r²SCAN with semicore states gives an O atom (bonded to 2 Ga and 1 Zn at 1.83 to 1.98 Å) in InGaZnO4 (amorphous, low density, 5.24 g/cm³) (undefected host, quenched structure no. 7) (remark: such values missed their lab check; a learned potential made the glass) a C_Q (e²qQ/h) of ¹⁷O of 5.65 MHz.